Calculated properties

## Ni3 O6 Pt1 [R3, No. 146], Au_Ni center (site 3 of 3), 1 of 12 replaced
PBEsol results
total magnetic moment per cell: 1 μB
largest local spin magnetic moment μ_spin: 1.285 μB

## O3 Sr1 Ti1 [Imma, No. 74], N_O center (5-fold site), doped with 4.17% nitrogen
mTASK results
total magnetic moment per cell: 1 μB
largest local spin magnetic moment μ_spin: 0.604 μB

## Mg2InPN4 [Pmn21], Hg substituting for In, 1 in 8
PBEsol results
remark: doubtful
total magnetic moment per cell: 0.315 μB
largest local spin magnetic moment μ_spin: 0.052 μB

## Br1 Cl1 Li2 [P-4m2, No. 115], Va_Cl^× center, 32-atom supercell
r2SCAN results
total magnetic moment per cell: 0.999 μB
largest local spin magnetic moment μ_spin: 0.007 μB

## Al5 As8 Ga3 [Pm, No. 6], Va_As^× center (site 3 of 8), 32-atom supercell
HSE06 results
remark: doubtful
total magnetic moment per cell: 0.500 μB
largest local spin magnetic moment μ_spin: 0.072 μB

## Cs1 K1 O2 [C2/c, No. 15], Sr_K center, 1 of 8 replaced
r2SCAN+D3(BJ) results
remark: doubtful
total magnetic moment per cell: 0.111 μB
largest local spin magnetic moment μ_spin: 0.004 μB

## Bi2STeI2, neutral Bi vacancy (next to 3 I, 2 S and 1 Te) in a sheet, 36-atom cell
r2SCAN results
total magnetic moment per cell: 1 μB
largest local spin magnetic moment μ_spin: 0.344 μB

## Mg1 Mo1 O6 Te1, substitutional vanadium on the molybdenum site in a sheet, 1 of 4 replaced
BEEF-vdW results
total magnetic moment per cell: 1 μB
largest local spin magnetic moment μ_spin: 0.235 μB